When ferroelectric t-PbZr0.5Ti0.5O3(001) (P4mm) between (001)-oriented gold plates with no voltage across them (16 cation planes thick, ending in (Zr,Ti)O2 below and PbO above, ordered alloy, fcc Au strained to fit the film, abrupt single-domain model) is calculated with TASK on r2SCAN+rVV10 geometries (remark: not checked against measurements; sensitive to the k-mesh), the difference in electron barrier height averaged over both contacts (upward minus downward polarisation) is -0.14 eV.
When the reaction OH(surface) + 1/2 F2(g) → F(surface) + 1/2 O2(g) + 1/2 H2(g) on α-quartz SiO2(10-10) with 7.6 vicinal silanols per nm², after replacing 2.3 OH per nm² by F (1.31 nm² cell) is calculated with HSE06//r2SCAN+rVV10 (remark: not checked against measurements), the ΔE_r averaged over coverage from 0 to this value is -0.50 eV.
We ran RPBE//rev-vdW-DF2 on the H-transfer step from adsorbed CHC(O)CHC(O)O to the Rh(100) surface, CHC(O)CHC(O)O* → CC(O)CHC(O)O* + H* and found that its activation energy from the adsorbed reactant is 0.69 eV.
We ran LAK on r2SCAN geometries on an O atom (bonded to 1 In and 2 Ga; 3.36 Å from the defect) at interstitial H (charge -1; as a hydroxyl; nearest metals Ga at 2.5 Å, Ga at 2.6 Å, Ga at 2.8 Å, Ga at 3.0 Å and Ga at 3.2 Å) in amorphous In-Ga-O with In:Ga = 1:5 (remark: such values missed their lab check; a learned potential made the glass; metals trap two of the electrons, and in HSE06 such forms are almost never as stable as charge +1; includes a lasting rearrangement of the glass) and found that its oxygen-17 quadrupolar coupling C_Q is 5.41 MHz.
We ran BEEF-vdW on rev-vdW-DF2 geometries on an ordered monolayer of the alkyne C8H6 (R-C≡CH → RCC* + ½ H2, R = phenyl) on bare Ir(111) (remark: not checked against measurements; a thicker slab probably binds a little more strongly; a small difference, which magnifies errors) and found that its energy change per molecule added on taking the packing density from 3.93 to 4.49 per nm² (negative if energy is released) is 0.0 eV and its energy change per molecule added on taking the packing density from 4.49 to 5.24 per nm² (negative if energy is released) is 0.4 eV.
We ran HSE06 on r2SCAN geometries on substitutional Ni on the Ga site at the Ga core of the undissociated 60° dislocation in gallium arsenide (GaAs) (F-43m, #216) (Burgers vector 1/2⟨110⟩, line along ⟨110⟩, glide plane (111), core structure: glide set, with a 5/7 ring and a single period, one defect per 16.0 Å of line) (remark: the same calculation in r2SCAN missed its lab check in Si; includes the potential of a charged line, which depends on the cell) and found that its defect–dislocation interaction energy, attraction counted as positive, Fermi energy 0.17 eV above the valence band edge is 1.09 eV and its defect–dislocation interaction energy, attraction counted as positive, Fermi energy 1.08 eV above the valence band edge is 0.61 eV.
We ran DFT-r2SCAN on Sc on Al's site next to Ti on Al's site in wurtzite AlN (P63mc) (charge +1, atom: Sc with 4 N at 2.03 to 2.08 Å, part of the defect) and found that its ground-state Bader charge of Sc is 1.85 e.
When the reaction TiCpCl3(g) + 17/3 SiH2Cl2(g) → TiSi2(s) + 5/3 CH3CCH(g) + 11/3 SiCl2(g) + 4/3 H2(g) + 7 HCl(g) is calculated with r2SCAN+rVV10//rev-vdW-DF2 (remark: this method missed its lab check, putting depositions too far uphill), the ΔE_rxn (electronic) is 14.99 eV, the reaction Gibbs energy at 200 °C with all gaseous species at partial pressures of 1 bar is 9.86 eV, the reaction Gibbs energy at 300 °C with all gaseous species at partial pressures of 1 bar is 8.87 eV and the reaction Gibbs energy at 400 °C with all gaseous species at partial pressures of 1 bar is 7.88 eV.
When the gas-phase protolysis NbH3Cp2 + HCOOH → NbH3(HCOO)Cp + CpH is calculated with PBE0-D3(BJ)//ωB97X-D3(BJ) (remark: the same calculation in ωB97M-V missed its lab check on activation energies; part of the path wasn't followed, so the barrier may be higher), the enthalpy barrier at 298 K with respect to the free reactants on the singlet potential energy surface is 151.1 kJ mol⁻¹.
We ran DFT-r2SCAN on a Zn atom (bonded to 4 O; 3.91 Å from the defect) at an O vacancy (charge 0; the missing O was bonded to 2 Ga and 1 Zn; nearest metals Ga at 1.3 Å, Ga at 1.5 Å, Zn at 2.6 Å, Zn at 3.1 Å and Zn at 3.1 Å) in amorphous Ga-Zn-O with Ga:Zn = 1:5 (remark: not checked against measurements; a learned potential made the glass; with the core hole its sign may differ) and found that its initial-state Zn 1s binding energy relative to the average for zinc in the defect-free film is -0.45 eV and its Zn 1s binding energy shift in the initial-state approximation, relative to the same atom without the defect is -0.37 eV.
When an F atom (bonded to 3 Mg of the surface) of reacted WF6 (split into F5OW (with O from the slab, with no bond to the surface) and F (on Mg)) on hydroxylated MgO(111) surface with 13.1 bridging OH groups per nm² (coverage 1.09 per nm²) is calculated with r2SCAN ΔSCF on r2SCAN+rVV10 geometries (remark: not checked against measurements; other products may be lower), the F 1s binding energy shift relative to F bonded to W in gas-phase WF6 is -5.81 eV, the F 1s CLS in the initial-state approximation, relative to F bonded to W in isolated WF6 molecules is -5.49 eV and the electronic relaxation part of the fluorine 1s XPS shift, referenced to F attached to W in WF6 vapour is -0.32 eV.
When tetragonal P42/nmc ZrO2 with Al substituting 12.5% of the cation sites and charge-compensating vacancies on 3.12% of the O sites (clamped to the polar phase's (001) plane at -2% biaxial strain, in its own lowest orientation, one quasi-random Zr28Al4O62 cell) is calculated with r2SCAN+rVV10 (remark: not checked against measurements; the tetragonal cell is distorted, and is tetragonal only on average), the mean optical dielectric constant is 4.84.